Simulation summary

Task: estimate the r²SCAN result for tetragonal Hf$_4$Sn$_2$SiGeO$_{16}$ in P$\bar{4}$m2, tetragonal (-1.6% uniaxial strain along [110]).
Answer: cell length a 6.673 angstrom, c-axis lattice parameter 6.471 angstrom, mass density 7.542 g/cc, mean NN distance 1.856 angstrom, shortest Ge–X distance (X in the first shell) 1.756 angstrom and maximum distance from Ge to its first-shell neighbors 1.756 angstrom